| Formula | Case | Method | Remark | Result |
|---|---|---|---|---|
| Cl-for-O substitution in amorphous Ga-Zn oxide with 1 Ga to every 1 Zn | at an O site originally bonded to Ga at 1.84 Å, Ga at 1.86 Å, Zn at 1.94 Å | HSE06 (relaxed in HSE06) | a learned potential made the glass; not checked against measurements; one site in one model; includes a lasting rearrangement of the glass | Fermi level, counted upwards from the conduction band minimum, at which the ion takes two electrons and parts into a neutral O vacancy and a distant ion (charge +1) 0.07 eV |
| Si dangling bond with two Si and one O back-bonds near the SiO2/Si(001) interface (model 3) | 0.7 Å into the Si from interface 2, total charge -1, reaction: Si-H → H in one of that atom's back bonds | HISS + transition-state theory with a kT/h prefactor | one path at one site in one model; a carrier stays in the bands, so the reacting atoms have another charge; the same calculation in HSE06 missed its lab check | log10(k_f/s⁻¹) with zero-point energy correction at 125 °C -13.9; log10(k_f/s⁻¹) with zero-point energy correction at 400 °C -2.7 |
| SiHCl3* dissociation to SiHCl2* and Cl* on the Ni/Si-terminated NiSi(111) surface at a preadsorbed CO coverage of 8.6 nm⁻² | 1.16 nm² cell | r2SCAN+rVV10//rev-vdW-DF2 | not checked against measurements; the surface itself rearranges; the layer rearranges into a higher form than its reference, and a lower one may exist | ΔE of reaction with adsorbates at infinite separation 0.00 eV |
| gaseous SnCl3(OMe) | name: trichloro(methoxo)tin | binary-encounter-Bethe (BEB) theory on Hartree-Fock orbitals with an ωB97M-V threshold | not checked against measurements | total electron-impact ionization cross section at 12 eV 0.0934 Å²; total electron-impact ionization cross section at 15 eV 1.26 Å² |
| amorphous In-Ga-Zn oxide (In:Ga:Zn = 2:3:1) | O atom (bonded to 1 In, 2 Ga and 1 Zn; 3.80 Å from the defect) at interstitial H (charge -1; as a hydroxyl; nearest metals Zn at 2.3 Å, Zn at 2.4 Å, In at 2.6 Å, Ga at 2.6 Å and Ga at 2.7 Å) | LAK on r2SCAN geometries | such values missed their lab check; a learned potential made the glass; metals trap two of the electrons, and in HSE06 such forms are almost never as stable as charge +1; includes a lasting rearrangement of the glass | ¹⁷O quadrupole coupling C_Q (eQV_zz/h) -1.90 MHz |
| hydroxylated α-cristobalite SiO2(101) (single silanols, 4.9 OH/nm²) | Sb atom (in C2H6NSb; bonded to N, and to O of the surface) of the adsorbed product of the step O-Sb(NMe2)2* + H → O-Sb(NMe2)* + HNMe2 (earlier: Sb(NMe2)3 binds at O-H and loses NMe2 as HNMe2), coverage 0.61 per nm² | r2SCAN on r2SCAN+rVV10 geometries | the product may have lower forms; less sure, as electrons probably drifted into a level that the hole pulls down | Bader charge on Sb in the core-hole state, including the charge of the hole 1.51 e; m_spin at the Sb site (core hole present) 0.30 Bohr magnetons; Bader electrons gained by the adsorbate upon core-hole creation (overestimates the charge transfer) 0.22 |
| aluminum nitride (AlN) | Fe replacing Al, charge +1, spin 2, about C3v symmetry, nucleus: Al with 4 N at 1.88 to 1.94 Å, 3.06 Å from the atom with the most spin, mean of 3 alike | HSE06 hybrid DFT | - | ²⁷Al quadrupolar coupling constant 6.13 MHz; EFG asymmetry parameter η 0.14; net spin within the atom's Voronoi cell 0.004 electrons; spin-up minus spin-down s occupation in the atom's PAW sphere 0.001 electrons; d-projected spin magnetization within the atom's PAW sphere 0.001 electrons |
| polar Pca2₁ Hf0.75Zr0.25O2 containing Al on 6.25% of cation sites together with compensating O-site vacancies on 1.56% of O sites | stress-free, one quasi-random Hf23Zr7Al2O63 cell, uniform polarization reversal with oxygen crossing the cation planes, through Pbcm | r2SCAN+rVV10 | - | mean anion displacement between the two polarization states, relative to the cations 0.749 Å; path-averaged effective charge of an anion -2.02 e |